Calculated properties

[r2SCAN] Cu57Y43 glass (remark: a learned potential made the glass): specific heat capacity in the harmonic approximation at 500 K = 0.331 kJ/(kg K), specific heat capacity in the harmonic approximation at 600 K = 0.332 kJ/(kg K)
[r2SCAN+rVV10] 37In2O3·42.5SnO2·20.5ZrO2 glass (remark: a learned potential made the glass): specific heat capacity in the harmonic approximation at 100 K = 0.163 kJ/(kg K), specific heat capacity in the harmonic approximation at 150 K = 0.241 kJ/(kg K), specific heat capacity in the harmonic approximation at 200 K = 0.301 kJ/(kg K), specific heat capacity in the harmonic approximation at 250 K = 0.345 kJ/(kg K), specific heat capacity in the harmonic approximation at 300 K = 0.377 kJ/(kg K), specific heat capacity in the harmonic approximation at 400 K = 0.416 kJ/(kg K)
[r2SCAN+rVV10] amorphous Si81B19 oxynitride with 50% N (remark: a learned potential made the glass; the cells have voids): specific heat capacity in the harmonic approximation at 100 K = 0.212 kJ/(kg K), specific heat capacity in the harmonic approximation at 150 K = 0.365 kJ/(kg K), specific heat capacity in the harmonic approximation at 200 K = 0.504 kJ/(kg K), specific heat capacity in the harmonic approximation at 250 K = 0.626 kJ/(kg K), specific heat capacity in the harmonic approximation at 300 K = 0.730 kJ/(kg K), specific heat capacity in the harmonic approximation at 400 K = 0.891 kJ/(kg K)
[r2SCAN+rVV10] amorphous Ta84La16 oxide (remark: a learned potential made the glass): specific heat capacity in the harmonic approximation at 100 K = 0.134 kJ/(kg K), specific heat capacity in the harmonic approximation at 150 K = 0.192 kJ/(kg K), specific heat capacity in the harmonic approximation at 200 K = 0.236 kJ/(kg K), specific heat capacity in the harmonic approximation at 250 K = 0.270 kJ/(kg K), specific heat capacity in the harmonic approximation at 300 K = 0.295 kJ/(kg K), specific heat capacity in the harmonic approximation at 400 K = 0.328 kJ/(kg K)
[r2SCAN+rVV10] amorphous C49H40B11 at 1.410 g/cm³ (remark: a learned potential made the glass): specific heat capacity in the harmonic approximation at 100 K = 0.334 kJ/(kg K), specific heat capacity in the harmonic approximation at 150 K = 0.534 kJ/(kg K), specific heat capacity in the harmonic approximation at 200 K = 0.737 kJ/(kg K), specific heat capacity in the harmonic approximation at 250 K = 0.942 kJ/(kg K), specific heat capacity in the harmonic approximation at 300 K = 1.14 kJ/(kg K), specific heat capacity in the harmonic approximation at 400 K = 1.51 kJ/(kg K)
[r2SCAN] Co45Fe29B9P17 glass (remark: a learned potential made the glass): specific heat capacity in the harmonic approximation at 100 K = 0.235 kJ/(kg K), specific heat capacity in the harmonic approximation at 150 K = 0.332 kJ/(kg K), specific heat capacity in the harmonic approximation at 200 K = 0.389 kJ/(kg K), specific heat capacity in the harmonic approximation at 250 K = 0.424 kJ/(kg K), specific heat capacity in the harmonic approximation at 300 K = 0.447 kJ/(kg K), specific heat capacity in the harmonic approximation at 400 K = 0.472 kJ/(kg K)
[r2SCAN] Fe62Si10B28 glass (remark: a learned potential made the glass): specific heat capacity in the harmonic approximation at 500 K = 0.570 kJ/(kg K), specific heat capacity in the harmonic approximation at 600 K = 0.583 kJ/(kg K)
[r2SCAN+rVV10] 51.5Al2O3·33.3MgO·15.2SiO2 glass (remark: a learned potential made the glass): specific heat capacity in the harmonic approximation at 500 K = 1.02 kJ/(kg K), specific heat capacity in the harmonic approximation at 600 K = 1.08 kJ/(kg K)